compound  space group  system  functional  remark  result
N_Ir defect 0.8 Å beneath the Si-terminated (011) surface of IrSi  -  c > a > b cell setting, N does not stay on the site when relaxed  rev-vdW-DF2  this method missed its lab check on pure metals; run without spin, though it may be magnetic; reference state: a whole plane shifted sideways, so it may depend on the slab's size  energy of segregation from the corresponding site 3.5 Å deep to this site (negative if favorable) -0.05 eV
one Mo atom filling a single Sc vacancy in the top atomic layer of the Sc-terminated (010) facet of ScSi  -  axes c < a < b  rev-vdW-DF2  this method missed its lab check on pure metals; reference state: run without spin, though it may be magnetic  energy of segregation from the corresponding site 4.8 Å deep to this site (negative if favorable) 0.35 eV
Al3Sc  Pm-3m  Ge on Sc's site at the coherent twin boundary on (111), a mirror twin  PBEsol on rescaled r2SCAN geometries (VASP)  not checked against measurements; the reference site may not be converged  segregation energy at the site closest to the fault plane (negative = bound) -0.145 eV
GaAs  F-43m  Zn on Ga's site at the intrinsic stacking fault on (111), charge -1  HSE06 on r2SCAN geometries (VASP)  not checked against measurements; uncertain by about 0.005 eV from the potential step across the fault  dopant segregation energy at the site closest to the fault plane, taken from the side of the polar fault with the lower dopant energy, negative values meaning segregation is favored 0.007 eV; minimum segregation energy over sites near the planar fault, for the side of the polar fault on which the defect has the lower energy, negative if bound to the fault 0.000 eV
Al  Fm3̄m  In replacing Al at the peak of the γ-surface path for a 1/6[112̄] displacement on (111)  RPBE on r2SCAN geometries  not checked against measurements  segregation energy at the site closest to the fault plane (negative = bound) -0.105 eV
InP  F4̄3m  Al_In at the (110) APB, with an in-plane translation away from the ideal structure, q = 0  DFT-r2SCAN  not checked against measurements; the reference site may not be converged  segregation energy at the site closest to the fault plane (negative = bound) 0.268 eV; minimum segregation energy among sites near the fault, negative if attractive 0.082 eV
Ge substituting for one Al atom in the outermost atomic layer of Al-terminated θ-CuAl₂(001)  -  -  r2SCAN+rVV10 on rescaled rev-vdW-DF2 geometries  the same calculation in rev-vdW-DF2 missed its lab check on pure metals; reference state: not fully relaxed; reference state: run without spin, though it may be magnetic  energy of segregation from the corresponding site 4.7 Å deep to this site (negative if favorable) -0.48 eV
GaP  F4̄3m  substitutional Zn solute on the Ga site at a coherent (111) twin boundary, rotation-type twin, total supercell charge -1  PBEsol on rescaled r2SCAN geometries (VASP)  not checked against measurements; uncertain by about 0.005 eV from the potential step across the fault  dopant segregation energy at the site closest to the fault plane, taken from the side of the polar fault with the lower dopant energy, negative values meaning segregation is favored 0.008 eV; minimum segregation energy over sites near the planar fault, for the side of the polar fault on which the defect has the lower energy, negative if bound to the fault 0.001 eV
TaSi₂  P6₂22  Ru substituting for Ta at the (0001) stacking fault, rigid-body shift (1/6)[21̄1̄0]  RPBE on r2SCAN geometries  not checked against measurements  segregation energy at the site closest to the fault plane (negative = bound) 0.238 eV; minimum segregation energy among sites near the fault, negative if attractive -0.202 eV
Ru  Fm-3m  Se on Ru's site at the intrinsic stacking fault on (111)  r2SCAN (VASP)  not checked against measurements; the reference site may not be converged  segregation energy at the site closest to the fault plane (negative = bound) 0.675 eV; minimum segregation energy among sites near the fault, negative if attractive -0.014 eV
GaSb  F-43m  Ge on Sb's site at the intrinsic stacking fault on (111), charge -1  DFT-r2SCAN  not checked against measurements  dopant segregation energy at the site closest to the fault plane, taken from the side of the polar fault with the lower dopant energy, negative values meaning segregation is favored 0.063 eV; minimum segregation energy over sites near the planar fault, for the side of the polar fault on which the defect has the lower energy, negative if bound to the fault 0.036 eV
Ir  Fm3̄m  substitutional As solute on the Ir site at a coherent (111) twin boundary  PBEsol on r2SCAN geometries  not checked against measurements  segregation energy at the site closest to the fault plane (negative = bound) -0.167 eV
F in place of one Ti atom 2.2 Å below the TiN(100) surface  -  optimized geometry has F off its nominal site  RPBE on rescaled rev-vdW-DF2 geometries  the same calculation in rev-vdW-DF2 missed its lab check on pure metals; metastable, as a structure with a displaced host atom lies lower; reference state: run without spin, though it may be magnetic  energy of segregation from the corresponding site 4.2 Å deep to this site (negative if favorable) -0.72 eV
InN  P6₃mc  Sb replacing N at the I1 fault, (0001) plane,, charge state 0  DFT-r2SCAN  not checked against measurements  segregation energy at the site closest to the fault plane (negative = bound) -0.112 eV; Δγ per 1% of sites (dilute random solution estimate) -1.2 mJ/m²
Si  Fd3̄m  Na in an interstitial site at the coherent twin boundary with (111) twin plane, charge state +1  PBEsol on rescaled r2SCAN geometries (VASP)  not checked against measurements  ΔE_seg, most favourable site in the fault, negative values favouring segregation -0.693 eV
RhAl  Pm3̄m  Pd_Al at the (110) APB, R = 1/2[11̄1], after in-plane sliding away from the ideal structure  RPBE on r2SCAN geometries  not checked against measurements; the reference site may not be converged  segregation energy at the site closest to the fault plane (negative = bound) 0.176 eV